Simulation summary

r²SCAN+rVV10 run on β-Si₃N₄(0001) with surface densities of 6.0 nm⁻² for NH₂ and 6.0 nm⁻² for NH, band of the antisymmetric C-H stretch of CH3 bonded to C (2 modes per cell) at the reacting site after the step N-H* + Si(nPr)Cl3 → N-Si(nPr)Cl2* + HCl, A_cell = 1.5 nm² (remark: such values missed their lab check in r2SCAN+rVV10; the product may have lower forms) finished: lowest harmonic frequency in the band = 3081 cm⁻¹, harmonic wavenumber of the highest mode in the band = 3091 cm⁻¹, harmonic frequency (E ⊥ surface) = 3089 cm⁻¹, harmonic frequency for in-plane polarization = 3084 cm⁻¹
r²SCAN on r²SCAN+rVV10 geometries run on TiN(111) with a complete O monolayer at the would-be N positions and 1/3 ML of H bound to O, C atom (bonded to 2 H, C and Al; one of 3 alike) of intact adsorbed AlEt3, coverage 1.08 × 10¹⁴ cm⁻² (remark: an idealized termination; the hole is probably overscreened in this small cell) finished: final-state partial charge on C from Bader analysis, including the charge of the core hole = -1.27 e, core-hole-induced increase in the adsorbate's Bader electron count (overestimates CT) = 0.20
ωB97M-V//r²SCAN+rVV10 run on SiH3(NMe2) adsorbed on bare MgO(100), non-dissociative adsorption, θ = 0.71 nm⁻² (remark: not checked against measurements) finished: adsorption energy E_ads (negative = exothermic) = -1.17 eV
LAK on r²SCAN geometries run on P63mc GaN containing 1.2×10²¹ cm⁻³ of Sn_Ga substitutional defects (2.78% of Ga sites), periodically repeated neutral dopants, lattice constants fixed at the undoped r2SCAN values, no SOC (remark: the same calculation in HSE06 missed its lab check) finished: optical effective mass for E ∥ c (pure host, rigid bands, equal electron count) = 0.427 m_e, basal-plane (⊥ c) electron conductivity mass of the pristine host under equivalent rigid-band n-type doping = 0.478 m_e
PBEsol on r²SCAN+rVV10 geometries run on unsupported (111) nanosheet comprising 8 cationic layers of m-HfO₂ (P21/c), 49 Å² surface cell, 4 H₂O added to each of the top and bottom faces (remark: the same calculation in r2SCAN+rVV10 missed its lab check) finished: surface energy σ (mean of both faces, relative to the crystal and free H2O at 0 K) = -0.2 J m-2, average adsorption energy E_ads per H₂O molecule, referenced to the clean slab (negative if favourable) = -1.244 eV
r2SCAN run on amorphous In-Ga-Zn oxide (In:Ga:Zn = 4:2:3), Zn atom (bonded to 5 O; 3.59 Å from the defect) at an O vacancy holding one H (charge +1; as H on metal; the missing O was bonded to 3 In; nearest metals In at 2.1 Å, In at 2.2 Å, In at 2.4 Å, In at 3.1 Å and In at 3.2 Å) (remark: such values missed their lab check; a learned potential made the glass) finished: C_Q (e²qQ/h) of ⁶⁷Zn = 8.4 MHz, ηQ = 0.21
a collision-limit estimate on ωB97M(2)//PBE0-D3(BJ) run on gas-phase reaction Ti(NH2)(NMe2)3 → Ti(NMe2)3 + NH2 (remark: not checked against measurements) finished: upper-bound log10 k(p→∞) at 200 °C, with k in s⁻¹ = -24.8, upper-bound log10 k(p→∞) at 300 °C, with k in s⁻¹ = -17.5, upper-bound log10 k(p→∞) at 400 °C, with k in s⁻¹ = -12.3
RPBE run on NiAl in Pm-3m, #221, vanadium-for-Al substitution (remark: not checked against measurements) finished: defect formation energy relative to the lowest-energy V site at the Ni-rich limit where a native defect becomes spontaneous = 0.00 eV, defect formation energy relative to the lowest-energy V site at the Al-rich limit where a native defect becomes spontaneous = 0.41 eV, formation energy above that of the most favorable V site, for chemical potentials at the middle of their allowed range = 0.00 eV
r²SCAN + harmonic transition-state theory run on N vacancy in the near-interface region of Si₃N₄ on polar-face Al₀.₂₅Ga₀.₇₅N, 5.9 Å into the Al0.25Ga0.75N from interface 2, the N face, (000-1), of Al0.25Ga0.75N against Si3N4, total charge +2, reaction: H in the N vacancy → the vacancy + H on a nearby anion (remark: one path at one site in one model; only H's modes are counted; no tunnelling; not checked against measurements) finished: forward kinetic isotope effect, kH/kD, at 125 °C = 1.1, forward kinetic isotope effect, kH/kD, at 400 °C = 1.3, kr,H/kr,D at 125 °C = 4.3, kr,H/kr,D at 400 °C = 2.5
HSE06 on r²SCAN geometries run on GaP in F-43m, #216, slip by 1/6[11-2] on (111), slip between the closely spaced atomic planes (glide set) (remark: not checked against measurements) finished: unstable stacking fault energy γ_usf with relaxation only normal to the slip plane = 1447 mJ/m², γ-surface energy at the full slip vector, atoms relaxed only perpendicular to the slip plane = 35.1 mJ/m²
rev-vdW-DF2//r²SCAN+rVV10 run on bare wurtzite ZnO(10-10), ligand transfer O* + MoF6 → O-MoF5* + F*, which hands F to a top Zn atom (originally bonded to 3 O), 1.34 nm² cell (remark: not checked against measurements) finished: binding energy of the reactant on the surface before reaction (negative if bound) = -1.76 eV, reaction energy from the separated reactants to the product = -1.63 eV
r²SCAN+rVV10 run on otherwise H-covered diamond(001)-2×1, reaction Cl* + H* → HCl(g) (recombinative desorption) at the two atoms of one dimer (C-Cl and C-H), lateral cell area of 1.01 nm² (remark: the saddle covers only part of the step) finished: net charge of the reacting H atom from Bader analysis of the transition state = 0.20 e, net charge of the reacting Cl atom from Bader analysis of the transition state = -0.69 e
rev-vdW-DF2 run on CH₂CNCH₂* fragmentation step giving CH₂N* + CH₂C* on a RhAl(110) slab with an Al/Rh mixed termination (remark: this method missed its lab check) finished: activation energy from the adsorbed reactant = 1.09 eV
r2SCAN run on wurtzite AlN with Ca on 8.33% of the cation sites and Ge on 8.33% of the cation sites, stress-free, one quasi-random Al40Ca4Ge4N48 cell finished: longitudinal acoustic velocity along c (open circuit) = 10.07 km/s
r²SCAN+rVV10 run on Y₂Si₂O₇ glass, reaction Si-O + H2O → Si-OH + H-O of one molecule with one Si-O bond, at one typical 1.64 Å bond of the attacked SiO4 unit, leaving O shared by 1 Si and 2 Y, its other bonds at 97° and 124° to this one (remark: barely checked against measurements; a learned potential made the glass; other bonds change too; probably about 0.2 eV too low, to judge by coupled cluster on molecules; the search is unsure in glasses with a metal; the highest of 2 saddles; includes the molecule's move from another atom, where it may react more easily; a higher saddle may lie on the way) finished: Ea (from the molecule's lowest state next to the bond) = 1.48 eV
HSE06 run on N_O in amorphous In-Ga-Zn-O (In:Ga:Zn = 10:1:1), site: O, original bonds: In 2.09/2.15/2.26/2.42 Å, Fermi level: CBM, reference states: ½N₂ and ½O₂ (remark: a learned potential made the glass; not checked against measurements, and a related check on crystals missed; a single hole may be bound too weakly; one site in one model) finished: E_f (q = 0) = 4.65 eV
ωB97M-V/C-PCM//B3LYP-D4 run on scission of the Si-N bond of SiF₃-N(SiH₃)₂ (a Si3N4 model cluster) by NH₂O⁻ in aqueous solution, 3 additional explicit water molecules, 1 M etchant, associative mechanism (remark: this method missed its lab check; in ωB97M-V/SMD it lies below a neighboring minimum, so is no barrier from that side) finished: Gibbs free energy of TS6 (Si-N bond cleavage) relative to the separated reactants at 25 °C = -74.4 kJ/mol
rev-vdW-DF2 run on phosphorus atom adsorbed on the Ni/Si termination of NiSi(111), axes b < a < c, 1.3 P atoms/nm², most stable site finished: lowest of the three P normal-mode frequencies in a rigid host = 175 cm⁻¹, ν_mid(P) (middle of 3 modes, fixed host) = 236 cm⁻¹, wavenumber ν̃ of the highest of three localised phosphorus vibrations in a static lattice = 251 cm⁻¹
rev-vdW-DF2//r²SCAN+rVV10 run on silanol-terminated alpha-quartz SiO₂ (0001) surface, 9.7 OH nm⁻², all geminal, etch step (*O)SiF3 + HF(g) → *OH + SiF4(g) (HF breaking the last Si-O back bond; once the site has reacted with 1 HF), A = 1.44 nm² per surface cell (remark: not checked against measurements) finished: binding energy of the reactant on the surface before reaction (negative if bound) = -0.49 eV, energy change of reaction, separated reactants to products after desorption = -0.38 eV, reaction energy to the adsorbed products, referenced to the separated reactants, excluding desorption = -0.54 eV, product desorption energy = 0.16 eV
ωB97X-D3(BJ) run on gaseous ZrO(OH)⁺, singlet, cation of: hydroxooxozirconium finished: shortest center-to-ligand Zr-O distance = 1.692 Å, center-to-ligand d_max(Zr–O) = 1.881 Å, θ(O–Zr–O) = 108 deg
r2SCAN run on amorphous InGaZnO4 of low density (5.53 g/cm³) (remark: a learned potential made the glass; sensitive to soft modes) finished: ionic part of the static dielectric constant = 7.6
PBEsol run on wurtzite AlN with B on 8.33% of the cation sites, (0001) film at 0% biaxial strain, one quasi-random Al44B4N48 cell (remark: not checked against measurements) finished: static dielectric constant perpendicular to c at fixed strain = 8.59, static dielectric constant along c at fixed strain = 10.18
rev-vdW-DF2//r²SCAN+rVV10 run on initially bare anatase TiO2(101), after replacing 2.6 O per nm² by S, reaction O(surface) + H2S(g) → S(surface) + H2O(g), A = 1.16 nm² per surface cell (remark: not checked against measurements) finished: average reaction energy from zero to this coverage = 0.21 eV, mean reaction energy between 1.7 nm⁻² and this coverage = 0.18 eV
B3LYP-D4/C-PCM run on first transition state in the aqueous oxidation of the Si-H bond of Si(SiH3)2(OH)-H (a cluster model of silicon) by HO2⁻, 3 further explicit waters, etchant at 1 mol/L, multistep oxidation; at this point: Si-O forms finished: internuclear distance of the scissile Si–H bond to the leaving group = 1.515 Å, imaginary frequency (absolute value) = 87 cm⁻¹, length of the forming Si–O bond = 2.327 Å, angle θ between the incipient bond and the bond to the leaving group (LG) = 177 deg
transition-state theory on r²SCAN+rVV10 run on bare W(110), reaction Ru(EtCp)2 → C14H17Ru* + H* (by C-H scission; Ru(EtCp)2 = bis(ethylcyclopentadienyl)ruthenium) at a full inhibitor layer of bis(dimethylamino)dimethylsilane (bound by SiMe2(NMe2)2 → SiC4H12N* + C2H6N*; 1.3 per nm²), less one molecule per cell,, 1.48 nm² cell, gas at 10 Pa (remark: not checked against measurements; assumes that the H is carried off; with estimated vibrations) finished: log10 of the net rate per site in s⁻¹ at 150 °C, ignoring competing reactions = 4.2, log10 of the net rate per site in s⁻¹ at 250 °C, ignoring competing reactions = 4.1, log10 of the net rate per site in s⁻¹ at 350 °C, ignoring competing reactions = 4.1
HSE06 run on single Se vacancy in a freestanding 2H-WSe₂ monolayer finished: most stable charge state for EF at midgap = 0.00 e, most positive thermodynamically stable charge = 0.00 e, lowest stable charge state = -1 e
rev-vdW-DF2 run on CH3C(CH2)N adsorbed on Mo(110) finished: closest C(ads)–Mo(surf) contact = 2.22 Å, closest H(ads)–Mo(surf) contact = 2.07 Å, closest N(ads)–Mo(surf) contact = 2.06 Å, max. C-H bond length (adsorbate) = 1.15 Å, longest intra-adsorbate C-C bond length = 1.50 Å, internal C-N bond length of the adsorbate = 1.38 Å
PBEsol run on Ti in P6₃/mmc, #194, randomly placed interstitial C atoms, c = 3.1/100 per lattice site finished: g(EF), electronic density of states per atom at the Fermi level = 0.85 states/(eV atom)
harmonic transition-state theory on RPBE//rev-vdW-DF2 run on reaction SiCl* + H* → HCl* + Si* on Si-terminated hexagonal MoSi2(10-11) finished: common logarithm of the rate constant of the forward reaction in s⁻¹ per site, at 200 °C and unit coverages = -4.5, common logarithm of the rate constant of the forward reaction in s⁻¹ per site, at 300 °C and unit coverages = -1.4, common logarithm of the rate constant of the forward reaction in s⁻¹ per site, at 400 °C and unit coverages = 0.7, log₁₀(k_−1/s⁻¹), reverse step, per site with θ = 1 for each reacting adsorbate, T = 300 °C = 7.4
r²SCAN+rVV10 run on Zr(NEtMe)4 adsorbed on amorphous Al2O3 with 7.2 F per nm², non-dissociative adsorption, θ = 0.45 nm⁻² (remark: one small patch, and a learned potential made the glass; the surface is metastable, as it has a lower form) finished: E_def,surf = 2.45 eV, adsorbate contribution to the deformation energy = 1.88 eV, E_int between the deformed adsorbate and surface = -7.10 eV, nonlocal dispersion contribution to the adsorption energy = -1.04 eV
B2GP-PLYP-D3(BJ)//ωB97X-D3(BJ) run on unimolecular gas-phase decomposition of B(CF₃) to B + CF₃ (remark: not checked against measurements) finished: BDE at 0 K = 3.22 eV
r²SCAN+rVV10 run on wurtzite AlN with Lu on 16.7% of the cation sites, (0001) film at +1% biaxial strain, one quasi-random Al40Lu8N48 cell finished: average Born effective charge of Al perpendicular to the c axis = 2.59 e, mean Z*∥(Al), parallel to c = 2.73 e, average Born effective charge of Lu perpendicular to the c axis = 2.83 e, mean Z*∥(Lu), parallel to c = 3.21 e, average Born effective charge of N perpendicular to the c axis = -2.63 e, mean Z*∥(N), parallel to c = -2.81 e